Computed values

Within r²SCAN, AgNbO3 (silver metaniobate) in C2/m is found to have a net magnetic moment of 0.00 μB per atom.
Li4CaAl2 in I4/mmm was studied in r²SCAN, where its net magnetic moment equals 0.00 μB per atom.